DFT results

## beta-silicon carbide, Cu_Si, 3C polytype, charge 0, spin 3/2, about Td symmetry, nucleus: Si with 4 C at 1.88 to 1.89 Å, 5.34 Å from the atom with the most spin, mean of 12 alike
HSE06 results
net spin on the atom (in its Voronoi cell): -0.001 electrons

## monoclinic hafnium oxide, Ta_Hf–Sr_Hf pair, charge -2, spin 1/2, about C1 symmetry, nucleus: Hf with 7 O at 2.04 to 2.25 Å, 3.54 Å from the atom with the most spin
PBEsol on HSE06 geometries results
net spin on the atom (in its Voronoi cell): 0.008 electrons

## HZO (HfZrO4) (Pc), Sr_Hf–C_O pair, polar orthorhombic phase, Hf and Zr in alternate (001) planes, charge +1, spin 1/2, on the O site with 2 Hf and 2 Zr at a mean 2.19 Å, about C1 symmetry, nucleus: Hf with 6 O at 2.04 to 2.18 Å and 1 C at 2.36 Å, 2.36 Å from the atom with the most spin
DD-PBE0 on HSE06 geometries results
remark: this charge is never the stable one
net spin on the atom (in its Voronoi cell): 0.051 electrons

## monoclinic zirconia (P21/c), Y_Zr–Si_Zr pair, charge 0, spin 1/2, about C1 symmetry, nucleus: Y with 7 O at 2.14 to 2.39 Å, part of the defect, 4.01 Å from the atom with the most spin
r2SCAN on HSE06 geometries results
remark: a lower, rearranged state exists
net spin on the atom (in its Voronoi cell): 0.000 electrons

## hafnon (hafnium silicate), Va_O–Al_Si pair, charge 0, spin 1/2, about Cs symmetry, nucleus: Hf with 8 O at 2.11 to 2.28 Å, 3.63 Å from the atom with the most spin
DD-PBE0 on HSE06 geometries results
net spin on the atom (in its Voronoi cell): 0.007 electrons

## zirconium silicate (ZrSiO4) (I41/amd), H_i–Va_O pair, charge 0, spin 1/2, about Cs symmetry, nucleus: Si with 4 O at 1.63 Å, 3.62 Å from the atom with the most spin
DD-PBE0 on HSE06 geometries results
remark: this charge is never the stable one
net spin on the atom (in its Voronoi cell): 0.007 electrons

## cubic yttrium oxide, Zr_Y–Hf_Y pair, charge +1, spin 1/2, on the Y site with 6 O at a mean 2.28 Å and the Y site with 6 O at a mean 2.28 Å, about C1 symmetry, nucleus: Zr with 6 O at 2.11 to 2.26 Å, part of the defect and with the most spin
HSE06 results
net spin on the atom (in its Voronoi cell): 0.302 electrons
net s spin on the atom (in its PAW sphere): 0.028 electrons
net p spin on the atom (in its PAW sphere): 0.004 electrons
net d spin on the atom (in its PAW sphere): 0.151 electrons
net f spin on the atom (in its PAW sphere): 0.001 electrons

## silicon (Si), Ni_i–Se_Si pair, charge +1, spin 1/2, about Cs symmetry, nucleus: Si with 3 Si at 2.33 to 2.35 Å and 1 Se at 2.46 Å, 4.14 Å from the atom with the most spin
HSE06 results
remark: probably depends on the cell's size
net spin on the atom (in its Voronoi cell): 0.098 electrons
net s spin on the atom (in its PAW sphere): 0.003 electrons
net p spin on the atom (in its PAW sphere): 0.034 electrons

## germanium (Ge), N_Ge–In_Ge pair, at the measured lattice, charge -1, spin 1/2, about C3v symmetry, nucleus: Ge with 1 N at 2.06 Å and 3 Ge at 2.49 to 2.51 Å, with the most spin, mean of 3 alike
PBEsol on HSE06 geometries results
remark: the cell is far too small for this state; sensitive to the k-mesh
net spin on the atom (in its Voronoi cell): 0.052 electrons

## hexagonal La2O3 (P-3m1), Cr on La's site, charge 0, spin 3/2, about Cs symmetry, nucleus: Cr with 4 O at 1.86 to 1.94 Å, part of the defect and with the most spin
HSE06 results
net spin on the atom (in its Voronoi cell): 2.792 electrons
net s spin on the atom (in its PAW sphere): 0.023 electrons
net p spin on the atom (in its PAW sphere): 0.025 electrons
net d spin on the atom (in its PAW sphere): 2.725 electrons

## zinc oxide (ZnO), Ir_Zn, charge 0, spin 3/2, about C3v symmetry, nucleus: Ir with 4 O at 2.13 to 2.15 Å, part of the defect and with the most spin
HSE06 results
net spin on the atom (in its Voronoi cell): 2.287 electrons
net s spin on the atom (in its PAW sphere): 0.087 electrons
net p spin on the atom (in its PAW sphere): 0.031 electrons
net d spin on the atom (in its PAW sphere): 2.048 electrons
net f spin on the atom (in its PAW sphere): 0.001 electrons